Calculated properties

Q: What does hybrid DFT (HSE06) give for manganese incorporated on the gallium sublattice in InGaZnO₄ in P2/m, No. 10 (Ga and Zn ordered in rows, charge +1, spin 3/2, about Cs symmetry, nucleus: Zn with 4 O at 1.96 to 2.04 Å, 3.36 Å from the atom with the most spin, mean of 2 alike)?
A: The quadrupole coupling eQVzz/h of ⁶⁷Zn is 12.4 MHz, the field-gradient asymmetry η is 0.74, the net spin on the atom (in its Voronoi cell) is 0.001 electrons, the net s spin on the atom (in its PAW sphere) is 0.002 electrons, the net p spin on the atom (in its PAW sphere) is 0.002 electrons and the net d spin on the atom (in its PAW sphere) is -0.002 electrons.

Task: estimate the hybrid DFT (HSE06) result for Sb on Zn's site in wurtzite ZnO in P63mc (charge +2, spin 1/2, about C3v symmetry, nucleus: Zn with 4 O at 1.93 to 2.09 Å, 3.35 Å from the atom with the most spin, mean of 3 alike) (remark: this charge is never the stable one).
Answer: quadrupole coupling eQVzz/h of ⁶⁷Zn 23.0 MHz, field-gradient asymmetry η 0.07, net spin on the atom (in its Voronoi cell) 0.003 electrons and net p spin on the atom (in its PAW sphere) 0.001 electrons